Computed values

Calculations on cubic CsMgSb (No. 198) with DFT-HSE06 yield a calculated least direct gap of 1.76 eV.
With DFT-HSE06, we obtain for monoclinic BaSe2 (No. 15) a calculated least direct gap of 1.72 eV.
With HSEsol, we obtain for tetragonal Al2MgSe4 (No. 82) a calculated least direct gap of 3.69 eV, a density of 3.72 g/cm³ and an energy above competing phases of 11 meV/atom.
Calculations on monoclinic Ba2Cu2Se5Th (No. 12) with DFT-HSE06 yield a calculated least direct gap of 1.48 eV.
Calculations on orthorhombic CoO6Pt3 (No. 65) with DFT-HSE06 yield a calculated least direct gap of 1.38 eV and a density of 11.14 g/cm³.
With HSEsol, we obtain for rhombohedral Ba2Li5Sb3 (No. 160) a calculated least direct gap of 1.59 eV, a calculated band gap with spin-orbit coupling of 1.00 eV, a density of 4.29 g/cm³ and an energy above competing phases of 13 meV/atom.
Calculations on triclinic Cl2OSb (No. 2) with r2SCAN+D4 yield a calculated least direct gap of 2.80 eV.
With r2SCAN+rVV10, we obtain for LuAuTe2 (C2/m) a calculated least direct gap of 1.41 eV.
Calculations on rhombohedral BBiO3 (No. 160) with DFT-HSE06 yield a calculated least direct gap of 4.78 eV.
Calculations on orthorhombic AuBrO2Pb (No. 63) with r2SCANh yield a calculated least direct gap of 2.51 eV, a density of 8.32 g/cm³ and an energy above competing phases of 63 meV/atom.
With r2SCAN+U, we obtain for hexagonal CoF6LiRb2 (No. 186) a calculated least direct gap of 2.48 eV.
Calculations on tetragonal Cl4CsGa (No. 88) with DFT-PBE yield a calculated least direct gap of 4.35 eV.
Calculations on Na5P3S10 (C2) with DFT-HSE06 yield a calculated least direct gap of 3.28 eV.
Calculations on orthorhombic B2O6RbTa (No. 31) with DFT-HSE06 yield a calculated least direct gap of 5.46 eV.
With DFT-HSE06, we obtain for γ-Li3PS4 a calculated least direct gap of 3.93 eV.
Calculations on Ba3Ag3Sb2As (R32) with DFT-HSE06 yield a calculated least direct gap of 1.09 eV.